[DFT-r2SCAN] C40 chromium disilicide, +0.5% [0001] uniaxial strain: mean lateral strain ε_lat = -0.107 %
[DFT-r2SCAN] RhCo3Al4 (space group P4/mmm), +1.5% uniaxial strain along [001]: mean lateral strain ε_lat = -0.410 %
[DFT-r2SCAN] ordered Ta0.5Nb0.5MnNi2 (space group #123), +1% [001] uniaxial strain: mean lateral strain ε_lat = -0.373 %
[DFT-HSE06] In2Al5P5Sb2 (space group R3m), +1.5% uniaxial strain along [11-20]: mean lateral strain ε_lat = -0.379 %
[DFT-r2SCAN] Ru2AgCu5 (space group #156), -3% [0001] uniaxial strain: mean lateral strain ε_lat = 0.790 %
[DFT-r2SCAN] Ti8AgPdZn2 (space group I4/mmm), +0.5% uniaxial strain along [001]: mean lateral strain ε_lat = -0.207 %
[DFT-r2SCAN] Tl4SnSe8 (space group #160), -1.5% [0001] uniaxial strain: mean lateral strain ε_lat = 0.449 %
[DFT-PBEsol] Nb3Mn5Co3Zn (space group #156), +0.75% [0001] uniaxial strain: mean lateral strain ε_lat = -0.225 %
[r2SCAN+D3(BJ)] 1T-tantalum disulphide (space group #164), +1% [11-20] uniaxial strain: mean lateral strain ε_lat = -0.196 %
[DFT-r2SCAN] γ-titanium monoaluminide (space group #123), +1% [001] uniaxial strain: mean lateral strain ε_lat = -0.302 %
[DFT-r2SCAN] Mo3InO9 (space group #183), +3.6% [0001] uniaxial strain: mean lateral strain ε_lat = -0.452 %
[DFT-PBEsol] 4H-ZnS (space group P63mc), +2% uniaxial strain along [0001]: mean lateral strain ε_lat = -0.481 %
[DFT-r2SCAN] PdAg2Cu3Sn6 (space group #156), +1% [0001] uniaxial strain: mean lateral strain ε_lat = -0.249 %
[DFT-r2SCAN] Pb3MgSe4 (space group #166), +0.75% [1-100] uniaxial strain: mean lateral strain ε_lat = -0.233 %
[DFT-PBEsol] GdTe2 (space group P4/nmm), -1% uniaxial strain along [001]: mean lateral strain ε_lat = 0.220 %
[DFT-r2SCAN] Ta5Mn4Ir (space group #123), -1.2% [110] uniaxial strain: mean lateral strain ε_lat = 0.445 %